formula & theory & total (electronic + ionic) dielectric constant & experiment \\
\hline
NaCl-type strontium selenide & RPBE & 12.7 & static permittivity 8.5 \\
sphalerite-type cadmium telluride & PBE+D3 & 11.7 & static permittivity 10.2 (zincblende, 300 K) \\